r²SCAN predicts that ScRhSn (space group #189) has a ρλ product along the least favorable axis of 24.8 ×10⁻¹⁶ Ω m².